Mg4VN4 (010) (space group P-1, triclinic), top layer Mg, then Mg and 2 N, from the bulk band edges
functional: r2SCAN
E_vac − E_CBM: 3.71 eV

beta-Si3N4 (space group P63/m), P on Si's site next to a vacancy of N
functional: HSE06
remark: P_Si–v_N can rearrange into a lower defect
spin magnetic moment in the +2 charge state: 0 μ_B
spin magnetic moment in the 0 charge state: 0 μ_B
spin magnetic moment in the -3 charge state: 1 μ_B

ZrO2 (space group P21/c, monoclinic), hydrogen interstitial migration, monoclinic, 1- charge state
functional: r2SCAN
barrier to migration along the (1 0 0) plane: 1.49 eV
upper limit of the migration energy for three-dimensional diffusion: 2.06 eV

kotoite-type Mg3(BO3)2, interstitial hydrogen (H_i), at the chemical potential limit most favorable to the defect
functional: r2SCAN with HSE06 band edges
formation energy (EF = Eg/2): 2.00 eV

K2TeI6 (space group P21/c, monoclinic), vacant potassium site (Vac_K)
functional: r2SCAN+rVV10 with HSE06 band edges
remark: further charges may be stable
number of unpaired spins in charge state 0: 1
number of unpaired spins in charge state -1: 0.00

Mn3Co (101) (space group I4/mmm, tetragonal), top layer Mn, then Mn and Co
functional: r2SCAN
work function φ: 3.90 eV

SrCa2Se3 (space group P-3m1, trigonal), vacant selenium site (Vac_Se), Wyckoff site 1b, x = 0, y = 0, z = 0.5, growth conditions minimizing the defect formation energy
functional: r2SCAN+rVV10 with HSE06 band edges
remark: further charges may be stable
formation energy (EF = Eg/2): -0.41 eV

Ba2CaTe3 (space group P-3m1), Ba vacancy, in the growth that favours it most
functional: r2SCAN+rVV10 with HSE06 band edges
formation energy (EF = Eg/2): 1.17 eV